Calculated properties

Within HSE06 on r2SCAN geometries, an O atom (bonded to 1 Ga and 2 Zn; 3.61 Å from the defect) at interstitial H (charge -1; as a hydroxyl; nearest metals Zn at 2.5 Å, In at 2.6 Å, Zn at 2.6 Å, In at 3.0 Å and Zn at 3.0 Å) in reduced-density amorphous InGaZnO$_4$ (ρ = 4.75 g cm⁻³) (remark: such values missed their lab check; a learned potential made the glass; it may ionize in a larger cell; metals trap two of the electrons, and in HSE06 such forms are almost never as stable as charge +1) is found to have a C_Q (e²qQ/h) of ¹⁷O of 4.80 MHz.